1. rhombohedral Rb2K2ZnBi2 in R-3m: r2SCAN calculated minimum vertical band gap 0.927 eV
2. cubic Bi$_{2}$Ge$_{2}$O$_{7}$ in Fd$\bar{3}$m, on the lattice of Bi2Sn2O7: PBEsol calculated minimum vertical band gap 1.956 eV
3. alpha-B in R-3m, -1.6% uniaxial strain along [11-20]: TPSS calculated minimum vertical band gap 1.760 eV; vs experimental value: B (amorphous): smallest direct gap 1.38 eV (film, from spectral dependence of imaginary permittivity, optical constants)
4. monoclinic C$_{12}$H$_{12}$S$_{4}$ in P2$_{1}$/c, at 3 GPa: HSE06+D3(BJ) calculated minimum vertical band gap 2.020 eV, harmonic mean of the directional hole effective masses 0.653 mₑ
5. Zn3CdHg2S6 in P1: HSE06 calculated minimum vertical band gap 1.990 eV, polycrystalline shear modulus in the Voigt-Reuss-Hill approximation 24.94 GPa, Hill-averaged Young's modulus 66.48 GPa, VRH Poisson's ratio 0.333, aggregate compressional wave velocity V$_{P}$ 4.251 km/s, shear sound speed (polycrystalline) 2.129 km/s
6. rhombohedral NaBrF$_{6}$ in R$\bar{3}$m: HSE06 calculated minimum vertical band gap 5.141 eV
7. orthorhombic Mg$_{3}$As$_{2}$O$_{8}$ in Cmce: r2SCAN calculated minimum vertical band gap 3.920 eV
8. monoclinic PtHf$_{3}$S$_{2}$Se$_{6}$ in P2/m, -0.5% uniaxial strain along [010]: r²SCAN+D3(BJ) calculated minimum vertical band gap 0.625 eV
9. weberite-type La3TaO7 in Cmcm: N12-SX calculated minimum vertical band gap 5.185 eV; vs experimental value: band gap 4.6 eV (orthorhombic weberite)
10. In2Al3AsP4 in R3m, -0.8% biaxial strain in the (0001) plane: HSE06 calculated minimum vertical band gap 1.888 eV, harmonic mean of the directional hole effective masses 0.288 mₑ, energy relative to the unstrained structure 1.560 meV atom⁻¹, mean in-plane stress (negative in compression) -1.375 GPa
11. rhombohedral zinc metagermanate in R$\bar{3}$c: TASK calculated minimum vertical band gap 3.334 eV
12. orthorhombic chlorotrifluoromethane in Cmc2$_{1}$, at 6 GPa: OFR2 calculated minimum vertical band gap 7.026 eV